Computed values

TiGa3N4 [Pm-3m] was studied in GFN1-xTB (tight binding), where its average volume per atom equals 10 Å³ per atom. InAl2N3 [I-4m2] was studied in PET-MAD-S 1.6 (machine-learned potential) (remark: without LO-TO splitting), where its highest optical phonon frequency at Γ equals 753 cm^-1. FeCu3 [P4/mmm] was studied in PET-OMat-S (machine-learned potential) (remark: doubtful), where its average volume per atom equals 12 Å³ per atom. Mg5S4Se [I-4m2] was studied in PET-OMat-S (machine-learned potential), where its ΔE_f equals -1.4 eV atom⁻¹. Within GGA-PBEsol, Na5YSe2S2 [P21] is found to have a mass density of 2.839 g/cm³, a mean distance to the closest neighbouring atom of 2.739 Å, a unit cell dimension a of 6.631 Å, a cell length b of 9.286 Å, a lattice parameter c of 8.091 Å and a β (conventional cell) of 90.00 degrees. Within PBE+SOC, Li2F [P-3m1] is found to have an average volume per atom of 12 Å³ per atom. Al4AsSb3 [Cmmm] was studied in GGA-PBEsol, where its average volume per atom equals 21 Å³ per atom. Within GGA-PBE, Ba2MnNiO6 [P4/mmm] is found to have a density of states within about 0.2 eV of the Fermi energy of 0.959 states/eV per atom, a spin polarization P close to the Fermi level of 0.94 % and a maximum local spin moment of 2.138 Bohr magnetons. Within GGA-PBEsol, beryllium [P63/mmc] (remark: doubtful: it includes the strain energy of another functional's geometry) is found to have a structural energy difference ΔE relative to the bcc phase of -99.93 meV per atom. Within GGA-PBE, GaScN2 [Cm] is found to have an average volume per atom of 13 Å³ per atom. Al2B4N3P3 [Cm] (-3% (001) biaxial strain) was studied in LDA, where its density of states within about 0.4 eV of the Fermi energy equals 0.091 states/eV per atom. MnFe4Ni5 [P2/m] was studied in MEAM (force field), where its lowest zone-centre optic mode frequency (negative when imaginary) equals -50.48 cm^-1. Within GGA-PBE, EuPbTe2 [R-3m] (-0.8% uniaxial deformation along [0001]) is found to have a unit cell dimension a of 4.659 Å, a lattice parameter c of 22.67 Å, a mass density of 7.180 g/cm³, a mean distance to the closest neighbouring atom of 3.281 Å, a shortest Pb–neighbor distance in the first coordination shell of 3.299 Å and a largest Pb–ligand distance in the first coordination shell of 3.299 Å. Within GGA-PBEsol, bcc titanium (at 10 GPa) is found to have a density of states within about 0.2 eV of the Fermi energy of 1.907 states/eV per atom and an average Fermi velocity of 3.429 10⁵ m/s. Within rSCAN, Sr2RuFeO6 [P4/mmm] is found to have a density of states within about 0.2 eV of the Fermi energy of 0.181 states/eV per atom, a spin polarization P close to the Fermi level of -25.52 % and a maximum local spin moment of 3.579 Bohr magnetons. AuAg3 [Pm-3m] (cell parameters taken from AuZn3) was studied in PET-OMAD-S (machine-learned potential), where its bulk modulus B_0 equals 251 GPa.